Simulation summary

Task: estimate the r²SCAN result for I trapped at a vacancy of Al in Ni3Al (Pm-3m) (I next to 12 Ni) (remark: run without spin, though r2SCAN would give the crystal moments).
Answer: Bader charge on I 0.03 e and iodine atomic volume V from Bader partitioning 17.0 Å³

Task: estimate the r²SCAN+rVV10 result for the added Fe atom (originally bonded to 4 Fe) carrying 2 Cl and 1 CO on (110) surface of iron with one adatom (1.44 nm² cell) (remark: a ligand lies nearer to the terrace than to the adatom; a state may be metastable).
Answer: net Bader charge on the Fe atom 0.87 e, Σq_Bader over the ligands -2.29 e, outward displacement of the Fe atom 0.17 Å, minimum Fe-surface bond length 2.30 Å and number of bonds anchoring the iron atom to the surface that remain 3

Task: estimate the r²SCAN+rVV10 result for a C atom (bonded to 3 H and Al; one of 3 alike) of intact adsorbed AlMe3 on β-Si3N4(0001) with 6.0 OH and 6.0 NH per nm² (coverage 0.67 per nm²) (remark: the surface is metastable, as it has a lower form).
Answer: bond distance R(C–H) 1.10 Å, bond distance R(C–Al) 1.98 Å and height relative to the topmost heavy atom of the surface before adsorption 2.0 Å

Q: What does r²SCAN+rVV10 give for one Sc atom on free-standing pristine monolayer 1H-MoTe2 (remark: this method missed its lab check; at its deepest site the atom has taken the place of one Mo, which it pushed off)?
A: The E_b at the lowest-energy site, relative to the free atom (positive = bound) is 3.66 eV and the ΔE at the most stable site vs. bulk Sc is 0.53 eV.

Q: What does ωB97M-V//r²SCAN+rVV10 give for the reaction Mn* + SMe2(g) → Mn(SMe2)* at a top Mn atom (originally bonded to 5 Cl) on MnCl2(10-14) (1.58 nm² cell) (remark: not checked against measurements)?
A: The energy of reaction for ligand uptake is -0.99 eV.

Q: What does ωB97M-V/SMD//B3LYP-D4 give for TS2 (aqueous Si–Ge cleavage by OH⁻, Si(GeH3)(OH)2-GeH3 cluster model of SiGe) (2 further explicit waters, etchant at 1 mol/L, associative path; at this point: Si-Ge breaks)?
A: The Wiberg bond index of the Si–Ge bond to the leaving group is 0.36, the IAO partial charge of the central Si is 1.44 e and the IAO-derived partial atomic charge on the Ge being displaced is -0.26 e.

Q: What does ωB97X-D3(BJ) give for the transition state of the gas-phase protolysis Ru(MeCp)2 + HCl → Ru(MeCp)Cl + MeCpH (singlet path; MeCpH: 1-methylcyclopentadiene)?
A: The H-C distance (forming bond) is 1.15 Å and the Mayer bond order of the forming H-C bond is 0.77.

Task: estimate the binary-encounter-Bethe (BEB) theory on G0W0 levels//ωB97X-D3(BJ) result for gaseous Mg(NMe2)2 (name: bis(dimethylamido)magnesium) (remark: not checked against measurements).
Answer: k_iz (Maxwellian, T_e = 2 eV) 1.1e-15 m³/s, k_iz (Maxwellian, T_e = 3 eV) 6.7e-15 m³/s, k_iz (Maxwellian, T_e = 5 eV) 3.5e-14 m³/s and k_iz (Maxwellian, T_e = 10 eV) 1.6e-13 m³/s

Task: estimate the HSE06//r²SCAN+rVV10 result for germanium (100)-(2×1) with a single hydrogen on each dimer atom, after 6.3 H per nm² are replaced by fluorine (1.28 nm² cell) (remark: r2SCAN+rVV10 missed its lab check on level shifts).
Answer: HOMO level of the slab's upper half relative to vacuum -7.54 eV and LUMO level of the upper half of the slab relative to vacuum -5.86 eV

Q: What does PBE0-D3(BJ)//ωB97X-D3(BJ) give for the gas-phase reaction Ta(OH)3I2 + H2O → Ta(OH)4I + HI (remark: the same calculation in ωB97M-V missed its lab check on activation energies)?
A: The enthalpy of the singlet transition state for step 1 of 2 relative to the separated reactants at 298 K is -24.4 kJ mol⁻¹.

Q: What does r²SCAN give for an O atom (of a hydroxyl; neighbours In at 2.22 Å (which has 5 O), Ga at 2.22 Å (6 O), In at 2.43 Å (6 O); H at 0.971 Å; 0.97 Å from the defect) at interstitial H (charge +1; as a hydroxyl; nearest metals In at 2.6 Å, Ga at 2.6 Å, In at 2.7 Å, In at 2.8 Å and In at 3.5 Å) in amorphous oxide of In and Ga in the atomic ratio 2:1 (remark: not checked against measurements; a learned potential made the glass; without the cell's charged background, about 0.2 eV higher per unit of positive charge; with the core hole its sign may differ)?
A: The initial-state contribution to the O 1s binding energy shift from the average over O atoms in the defect-free film is 0.95 eV and the initial-state contribution to the O 1s binding energy shift, referenced to the same atom with no defect present is 1.40 eV.

Task: estimate the LDA result for Si-doped polar orthorhombic Hf0.25Zr0.75O2 (Pca2₁) with Si on 3.12% of cation sites (stress-free, one quasi-random Zr24Hf7SiO64 cell, single domain, axis 1 the long one and 3 along the polarization as counted from fluorite) (remark: not checked against measurements).
Answer: C44 83 GPa, C55 83 GPa and C66 121 GPa

Task: estimate the LAK on r²SCAN geometries result for a Zn atom (bonded to 4 O; to 3 O without the defect; 2.41 Å from the defect) at interstitial H (charge -1; as a hydroxyl; nearest metals Zn at 2.4 Å, Zn at 2.4 Å, Zn at 2.7 Å, Zn at 2.8 Å and Zn at 2.9 Å) in amorphous In-Zn oxide (In:Zn = 1:3) (remark: such values missed their lab check; a learned potential made the glass; it may ionize in a larger cell; metals trap two of the electrons, and in HSE06 such forms are almost never as stable as charge +1; includes a lasting rearrangement of the glass).
Answer: ⁶⁷Zn quadrupolar coupling constant C_Q 29.0 MHz

Task: estimate the r²SCAN result for TiN (Fm-3m) (in shear on (111) along [1-10], other stresses relaxed).
Answer: interatomic distance of the most elongated Ti-N neighbor pair at 17.5% applied shear strain 2.285 Å

Q: What does r²SCAN+rVV10 give for initially bare α-MoO3(010), after adsorbing 0.8 HCl per nm² (1.29 nm² cell) (remark: the slab may be too thin)?
A: The HOMO level of the slab's upper half relative to vacuum is -8.47 eV and the LUMO level of the upper half of the slab relative to vacuum is -6.60 eV.

Task: estimate the HSE06 ΔSCF on r²SCAN+rVV10 geometries result for an O atom (in C5H5O3Ru; bonded to O and C; one of 2 alike) of the adsorbed product of the step O-Ru(C5H5)* + O3 → O-Ru(C5H5O3)* (earlier: RuCp2 binds at O-H and loses Cp as CpH) on hydroxylated α-cristobalite SiO2(101) (single silanols, 4.9 OH/nm²) (coverage 0.61 per nm²) (remark: its lab check passed, but had no case like this; the product may have lower forms).
Answer: E_B(O 1s) (adsorbate-free surface E_vac = 0, calibrated to one experimental line) 539.30 eV and O 1s binding energy shift relative to the substrate peak 1.35 eV

Q: What does detailed balance with unit sticking on RPBE//rev-vdW-DF2 give for Al(CH3CH(CH2)CH3)Cl2/Al-terminated D0₂₃-ZrAl3(110) (remark: the same calculation in rev-vdW-DF2 missed its lab check on binding energies)?
A: The desorption rate constant at 200 °C, log10(k/s⁻¹) is 8.7, the desorption rate constant at 300 °C, log10(k/s⁻¹) is 10.3 and the desorption rate constant at 400 °C, log10(k/s⁻¹) is 11.4.

Task: estimate the r²SCAN result for interstitial C near the interface of amorphous SiO2 on amorphous InGaZnO4 (1.4 Å into the amorphous InGaZnO4 from interface 2, bonded to 1 Ga + 2 O at charge +2, bonded to 2 O + 1 Zn at charge 0, Fermi level at the VBM of amorphous InGaZnO4, against graphite) (remark: one site in one model; includes a wider rearrangement of the stack; the defect moves or rebonds away from this site; not converged with the cell's size; not checked against measurements).
Answer: formation energy of the defect with charge q = 0 1.91 eV

Task: estimate the HSE result for the C_O–H_i pair in bixbyite In2O3 (Ia-3) (net spin 1 μB at charge 0 and 0 μB at charge -1) (remark: one charge is never the lowest (negative U); such energies were too low in their lab check).
Answer: vertical photoionization energy for electron emission from charge state -1 1.22 eV

Task: estimate the rev-vdW-DF2 result for the reaction CH3CH(CH3)O* → CH3CHCH3* + O* on Si/Ti-terminated Ti5Si3(0001) (remark: this method missed its lab check; the program warned about an electronic state).
Answer: intrinsic activation energy of the surface step, from the adsorbed reactant 0.70 eV

Task: estimate the r²SCAN ΔSCF on r²SCAN+rVV10 geometries result for an N atom (bonded to 2 C and Ge; N-C 1.44 to 1.45 Å, N-Ge 1.82 Å; one of 2 alike) of intact adsorbed Ge(NMe2)4 on clean Cu(111) surface (coverage 1.14 per nm²) (remark: not checked against measurements; the hole is probably overscreened in this small cell).
Answer: core-level N 1s binding-energy shift (relative to N bonded to 2 C and Ge in gaseous Ge(NMe2)4, after adding the adsorbate-free surface's work function) 0.63 eV and final-state (screening) part of the N 1s shift (relative to N bonded to 2 C and Ge in gaseous Ge(NMe2)4, after adding the adsorbate-free surface's work function) -1.42 eV

Q: What does RPBE-D3(0) on r²SCAN+rVV10 geometries give for a lone Se atom on free-standing monolayer h-BN with one B vacancy whose 3 bordering atoms are exchanged for O (remark: r2SCAN+rVV10 missed the one such barrier measured; bonds of the sheet break open; partly strain, at r2SCAN+rVV10's lattice constant)?
A: The transition-state energy for permeation relative to the free atom is 2.81 eV and the transition-state energy for passing through, relative to an adatom on the pristine sheet is 3.22 eV.

Task: estimate the r²SCAN result for an O atom (neighbours Ga at 1.83 Å (which has 4 O), Zn at 2.06 Å (4 O), In at 2.07 Å (5 O); 3.84 Å from the defect) at an O vacancy holding one H (charge -1; as H on metal; the missing O was bonded to 3 In; nearest metals In at 1.9 Å, In at 2.2 Å, In at 2.2 Å, Zn at 3.5 Å and Zn at 3.5 Å) in amorphous mixed oxide of indium, gallium and zinc in the atomic proportions 3:1:2 (remark: not checked against measurements; a learned potential made the glass; it may ionize in a larger cell; metals trap two of the electrons, and in HSE06 such forms are almost never as stable as charge +1; includes a lasting rearrangement of the glass; without the cell's charged background, about 0.2 eV higher per unit of positive charge; with the core hole its sign may differ).
Answer: initial-state contribution to the O 1s binding energy shift from the average over O atoms in the defect-free film -0.04 eV and initial-state contribution to the O 1s binding energy shift, referenced to the same atom with no defect present -0.24 eV

Q: What does r²SCAN give for the 14 O atoms (those within 4 Å of the defect) at an O vacancy holding one H (charge -1; as H on metal; the missing O was bonded to 1 In, 2 Ga and 1 Zn; nearest metals Ga at 1.5 Å, Zn at 1.7 Å, In at 2.4 Å, Ga at 2.5 Å and Ga at 2.9 Å) in amorphous InGaZnO4 (remark: not checked against measurements; a learned potential made the glass; it may ionize in a larger cell; metals trap two of the electrons, and in HSE06 such forms are almost never as stable as charge +1; without the cell's charged background, about 0.2 eV higher per unit of positive charge)?
A: The mean initial-state chemical shift in O 1s binding energy with respect to the same sites in the defect-free host is -0.05 eV.